When orthorhombic Ni3Cu2Ga (Cmmm) is calculated with MACE-MPA-0 (machine-learned potential), the G_VRH is 67.62 GPa, the modulus of elasticity (Hill average) is 177.8 GPa, the Poisson's ratio (Voigt–Reuss–Hill average) is 0.315, the longitudinal acoustic velocity (polycrystalline average) is 5.315 km/s, the vt (polycrystal) is 2.765 km/s and the θD^el is 406.2 K.

When monoclinic CsRbAg6Te3S (Cm) is calculated with MACE-MPA-0 (machine-learned potential), the G_VRH is 6.16 GPa, the modulus of elasticity (Hill average) is 15.68 GPa, the mixing enthalpy with respect to C2/m CsRbAg6Te4 and C2/m CsRbAg6S4 is 0.015 meV atom⁻¹, the Poisson's ratio (Voigt–Reuss–Hill average) is 0.272, the longitudinal acoustic velocity (polycrystalline average) is 2.039 km/s and the vt (polycrystal) is 1.141 km/s.

When rhombohedral Sb4S3SeTe2 (R3m) is calculated with rVV10, the G_VRH is 21.42 GPa, the modulus of elasticity (Hill average) is 54.26 GPa, the elastic stiffness constant C11 is 81.60 GPa and the elastic stiffness constant C12 is 29.52 GPa.

When monoclinic CuAlSeTe (Cc) is calculated with PET-OMat-S (machine-learned potential), the G_VRH is 24.53 GPa, the modulus of elasticity (Hill average) is 64.26 GPa, the Poisson's ratio (Voigt–Reuss–Hill average) is 0.310, the longitudinal acoustic velocity (polycrystalline average) is 4.244 km/s, the vt (polycrystal) is 2.227 km/s and the θD^el is 253.8 K.

When cubic BaSrIn (F-43m) is calculated with MACE-MPA-0 (machine-learned potential), the G_VRH is 3.60 GPa, the modulus of elasticity (Hill average) is 9.84 GPa, the elastic stiffness constant C11 is 25.42 GPa, the elastic stiffness constant C12 is 5.61 GPa, the elastic stiffness constant C44 is 1.54 GPa and the Poisson's ratio (Voigt–Reuss–Hill average) is 0.366.

When rhombohedral Ba4ZrTaRu2O12 (R-3m) is calculated with MACE-MPA-0 (machine-learned potential), the G_VRH is 35.43 GPa, the modulus of elasticity (Hill average) is 96.44 GPa, the elastic stiffness constant C11 is 184.6 GPa, the elastic stiffness constant C12 is 75.43 GPa, the elastic stiffness constant C13 is 78.67 GPa and the elastic stiffness constant C33 is 207.6 GPa.

We ran PET-MAD-S 1.6 (machine-learned potential) on Ti5WZn2 (I4/mmm) and found that its G_VRH is 37.55 GPa, its modulus of elasticity (Hill average) is 102.2 GPa, its elastic stiffness constant C11 is 198.2 GPa, its elastic stiffness constant C12 is 71.71 GPa, its elastic stiffness constant C13 is 103.4 GPa and its elastic stiffness constant C33 is 146.5 GPa.

When monoclinic InAl3P2As2 (Cm) is calculated with r²SCAN, the G_VRH is 43.67 GPa, the modulus of elasticity (Hill average) is 110.4 GPa, the Poisson's ratio (Voigt–Reuss–Hill average) is 0.264, the empirically predicted hardness HV is 6.594 GPa, the longitudinal acoustic velocity (polycrystalline average) is 6.065 km/s and the vt (polycrystal) is 3.436 km/s.

We ran PET-MAD-S 1.6 (machine-learned potential) on tetragonal Cd2Hg2ZnSe5 (I-4m2) and found that its G_VRH is 17.46 GPa, its modulus of elasticity (Hill average) is 46.86 GPa, its elastic stiffness constant C11 is 75.59 GPa, its elastic stiffness constant C12 is 27.83 GPa, its elastic stiffness constant C13 is 43.17 GPa and its elastic stiffness constant C33 is 66.43 GPa.

We ran PET-OMat-S (machine-learned potential) on tetragonal ordered Zr0.5Ti1.5Mn (P4/mmm) and found that its G_VRH is 38.62 GPa, its modulus of elasticity (Hill average) is 104.8 GPa, its elastic stiffness constant C11 is 228.6 GPa, its elastic stiffness constant C12 is 87.32 GPa, its elastic stiffness constant C13 is 77.58 GPa and its elastic stiffness constant C33 is 171.0 GPa.

We ran SevenNet-0 (machine-learned potential) on monoclinic RbKOsO2F4 (Cm) and found that its G_VRH is 12.36 GPa, its modulus of elasticity (Hill average) is 31.95 GPa, its highest Gamma-point phonon wavenumber of the calculated cell is 907.5 cm⁻¹, its mixing enthalpy with respect to C2/m K2OsO2F4 and C2/m Rb2OsO2F4 is 1.803 meV atom⁻¹, its Poisson's ratio (Voigt–Reuss–Hill average) is 0.292 and its longitudinal acoustic velocity (polycrystalline average) is 2.982 km/s.

When BaIrNiAs2 (I-4m2) is calculated with MACE-MPA-0 (machine-learned potential), the G_VRH is 23.33 GPa, the modulus of elasticity (Hill average) is 62.38 GPa, the elastic stiffness constant C11 is 112.4 GPa, the elastic stiffness constant C12 is 31.73 GPa, the elastic stiffness constant C13 is 53.42 GPa and the elastic stiffness constant C33 is 75.03 GPa.

We ran PET-OMAD-S+D3(BJ) (machine-learned potential) on monoclinic Zn5In2TeSe7 (Cm) and found that its G_VRH is 23.18 GPa, its modulus of elasticity (Hill average) is 60.58 GPa, its highest Gamma-point phonon wavenumber of the calculated cell is 245.2 cm⁻¹, its mixing enthalpy with respect to I-4m2 Zn5In2Se8 and I-4m2 Zn5In2Te8 is 4.413 meV atom⁻¹, its Poisson's ratio (Voigt–Reuss–Hill average) is 0.307 and its longitudinal acoustic velocity (polycrystalline average) is 3.814 km/s.

When orthorhombic ordered AlAs0.5Sb0.5 (Pmc21) is calculated with PET-MAD-S 1.6 (machine-learned potential), the G_VRH is 32.90 GPa, the modulus of elasticity (Hill average) is 83.24 GPa, the Poisson's ratio (Voigt–Reuss–Hill average) is 0.265, the empirically predicted hardness HV is 4.967 GPa, the longitudinal acoustic velocity (polycrystalline average) is 5.084 km/s and the vt (polycrystal) is 2.874 km/s.

When monoclinic AgSeF5 (Cc) is calculated with r²SCAN, the G_VRH is 6.07 GPa, the modulus of elasticity (Hill average) is 16.26 GPa and the Poisson's ratio (Voigt–Reuss–Hill average) is 0.340.

We ran PET-OMat-S (machine-learned potential) on tetragonal Ta2NiPd11Al2 (I4/mmm) and found that its G_VRH is 79.78 GPa, its modulus of elasticity (Hill average) is 207.8 GPa, its highest Gamma-point phonon wavenumber of the calculated cell is 233.0 cm⁻¹, its mixing enthalpy with respect to P4/mmm TaPd6Al and P4/mmm TaNi6Al is 3.668 meV atom⁻¹, its Poisson's ratio (Voigt–Reuss–Hill average) is 0.302 and its longitudinal acoustic velocity (polycrystalline average) is 4.964 km/s.